Simulation summary

| Formula | Space group | Case | Functional | Result | experiment |
|---|---|---|---|---|---|
| monoclinic InAl₄N₂P₃ | #8 | - | PBEsol | lattice constant a 6.294 Å; lattice constant b 3.646 Å; lattice constant c 15.11 Å; density 3.323 g/cm³; mean distance to the nearest neighbour 2.109 Å; mean distance from In to its 3 nearest neighbours 2.212 Å | - |
| AgZnInSe3 | Cm | Ga substituting for In, 1 in 6 | r2SCAN | lattice constant a 13.87 Å; lattice constant b 4.132 Å; lattice constant c 6.000 Å; mean distance from the doped site to its 4 nearest neighbours 2.440 Å; change in volume per atom -1.284 % | - |
| Sr4Al6O12S | I-43m | - | r2SCAN | lattice constant a 9.273 Å | a = 9.257 Å |
| hexagonal La₃IrPd₂Sn₃ | #189 | - | r2SCAN | lattice constant a 7.668 Å; lattice constant c 4.194 Å | - |
| monoclinic Pt₅Ni₃Ge₇Si | #6 | germanium-site arsenic (site 7 of 7), on 1 of 21 sublattice sites | r2SCAN | lattice constant a 8.211 Å; lattice constant b 3.618 Å; lattice constant c 8.217 Å; mean distance from the doped site to its 8 nearest neighbours 2.632 Å; change in volume per atom 0.252 % | - |
| orthorhombic CsHg₂InSe₄ | #23 | selenium-site sulfur, on 1 of 16 sublattice sites | HSE06 | lattice constant a 6.877 Å; lattice constant b 8.668 Å; lattice constant c 9.608 Å; mean distance from the doped site to its 2 nearest neighbours 2.420 Å; change in volume per atom -0.544 % | - |
| Cd2Zn4SSe5 | Cm | Hg substituting for Zn (site 4 of 4), 1 in 12 | r2SCAN | lattice constant a 13.59 Å; lattice constant b 4.093 Å; lattice constant c 11.67 Å; mean distance from the doped site to its 4 nearest neighbours 2.643 Å; change in volume per atom 1.478 % | - |
| monoclinic In₄Al₄As₅Sb₃ | #8 | aluminum-site silicon (site 1 of 4), Si doping level: 25% | r2SCAN | lattice constant a 27.65 Å; lattice constant b 4.426 Å; lattice constant c 7.293 Å; mean distance from the doped site to its 4 nearest neighbours 2.478 Å; change in volume per atom -0.321 % | - |
| orthorhombic Zn₂SeTe | #25 | - | r2SCAN | lattice constant a 4.171 Å; lattice constant b 12.54 Å; lattice constant c 5.862 Å | - |
| cubic Ti₂MoRh | #225 | - | r2SCAN | lattice constant a 6.219 Å; density 8.133 g/cm³; mean distance to the nearest neighbour 2.693 Å; mean distance from Rh to its 8 nearest neighbours 2.693 Å | - |
| monoclinic KTaO₃ (KTO) | #12 | - | r2SCAN | lattice constant a 9.613 Å; lattice constant b 8.470 Å; lattice constant c 7.811 Å; β of the conventional cell 94.92 ° | - |
| monoclinic Y₂Co₂Ga | #12 | gallium-site lead, on 1 of 6 sublattice sites | PBEsol | lattice constant a 3.717 Å; lattice constant b 13.05 Å; lattice constant c 3.844 Å; mean distance from the doped site to its 2 nearest neighbours 2.758 Å; change in volume per atom 1.944 % | - |
| β1-trinickel silicide | - | silicon-site gold, Au doping level: 25% | PBEsol | lattice constant a 3.511 Å; mean distance from the doped site to its 12 nearest neighbours 2.545 Å; change in volume per atom 4.394 % | - |
| hexagonal TiCoSi | #189 | - | r2SCAN | lattice constant a 5.971 Å; lattice constant c 3.705 Å | - |
| rhombohedral V₃Cr₄ | #160 | - | r2SCAN | lattice constant a 4.066 Å; lattice constant c 17.64 Å | - |
| monoclinic NiIr₂Si₂ | #12 | - | r2SCAN | lattice constant a 6.804 Å; lattice constant b 3.938 Å; lattice constant c 5.001 Å; density 12.38 g/cm³; mean distance to the nearest neighbour 2.382 Å; mean distance from Ni to its 6 nearest neighbours 2.450 Å | - |
| Hf2ZrTi3N6 | P3m1 | Ta substituting for Hf (site 2 of 2), 1 in 8 | r2SCAN | lattice constant a 3.045 Å; lattice constant c 15.86 Å; mean distance from the doped site to its 6 nearest neighbours 2.195 Å; change in volume per atom -0.480 % | - |
| orthorhombic cadmium orthostannate | - | tin-site lithium, on 1 of 4 sublattice sites | r2SCAN | lattice constant a 5.574 Å; lattice constant b 9.820 Å; lattice constant c 3.188 Å; mean distance from the doped site to its 6 nearest neighbours 2.148 Å; change in volume per atom -1.755 % | - |
| rhombohedral MgNi₃F₈ | #166 | - | r2SCAN+rVV10 | lattice constant a 6.144 Å; lattice constant c 12.13 Å; density 4.425 g/cm³; mean distance to the nearest neighbour 2.004 Å; mean spacing of the layers 4.045 Å | - |
| monoclinic AgCu₇ | #10 | copper-site cadmium (site 5 of 5), on 1 of 28 sublattice sites | r2SCAN | lattice constant a 4.515 Å; lattice constant b 2.616 Å; lattice constant c 8.599 Å; mean distance from the doped site to its 12 nearest neighbours 2.679 Å; change in volume per atom 2.168 % | - |
| cubic Cu₃AsS₄ | #215 | copper-site cadmium, on 1 of 12 sublattice sites | r2SCAN | lattice constant a 5.311 Å; mean distance from the doped site to its 4 nearest neighbours 2.514 Å; change in volume per atom 3.146 % | - |
| tetragonal ScHfRhZn | #99 | - | r2SCAN | lattice constant a 3.262 Å; lattice constant c 6.606 Å; density 9.257 g/cm³; mean distance to the nearest neighbour 2.812 Å; shortest distance between two atoms 2.766 Å | - |
| chalcopyrite silver aluminium sulfide | #122 | silver-site sodium, on 1 of 10 sublattice sites | HSE06 | lattice constant a 5.776 Å; lattice constant c 10.33 Å; mean distance from the doped site to its 4 nearest neighbours 2.667 Å; change in volume per atom 0.654 % | - |
| GaAlNSb | Cc | - | r2SCAN | lattice constant a 7.501 Å; lattice constant b 7.494 Å; lattice constant c 6.283 Å | - |
| rhombohedral NaSmTe₂ | #166 | - | PBEsol | lattice constant a 4.494 Å; lattice constant c 21.93 Å; density 5.566 g/cm³; mean distance to the nearest neighbour 3.148 Å; shortest distance between two atoms 3.121 Å | - |
| M-yttrium tantalate | - | yttrium-site barium, on 1 of 4 sublattice sites | r2SCAN | lattice constant a 7.061 Å; lattice constant b 11.27 Å; lattice constant c 5.098 Å; mean distance from the doped site to its 8 nearest neighbours 2.605 Å; change in volume per atom 6.403 % | - |
| monoclinic PtPdTe₂Se₂ | #7 | - | r2SCAN | lattice constant a 6.497 Å; lattice constant b 6.417 Å; lattice constant c 6.409 Å; density 8.883 g/cm³; mean distance to the nearest neighbour 2.633 Å; β of the conventional cell 90.52 ° | - |
| D022 TaPd₃ | #139 | tantalum-site iridium, on 1 of 9 sublattice sites | r2SCAN | lattice constant a 3.897 Å; lattice constant c 7.968 Å; mean distance from the doped site to its 12 nearest neighbours 2.782 Å; change in volume per atom -0.374 % | - |
| hexagonal TaWGe | #189 | - | r2SCAN | lattice constant a 7.052 Å; lattice constant c 3.328 Å; density 15.21 g/cm³; mean distance to the nearest neighbour 2.601 Å; shortest distance between two atoms 2.491 Å | - |
| cubic Rh₇Pd | #225 | palladium-site silver, on 1 of 4 sublattice sites | r2SCAN | lattice constant a 7.647 Å; mean distance from the doped site to its 12 nearest neighbours 2.727 Å; change in volume per atom 0.449 % | - |
| rhombohedral InGeTe | #166 | - | r2SCAN+D3(BJ) | lattice constant a 4.200 Å; lattice constant c 36.77 Å | - |
| CsCl-type ruthenium monosilicide | - | silicon-site gold, on 1 of 16 sublattice sites | r2SCAN | lattice constant a 2.931 Å; mean distance from the doped site to its 8 nearest neighbours 2.645 Å; change in volume per atom 1.783 % | - |